We ran BEEF-vdW on substitutional N on the C site (N_{C}) (next to 3 Nb and 3 V) in trigonal TaNb4VC3 [P3m1] (site fraction 1/12) and found that its substitutional energy is -1.06 eV.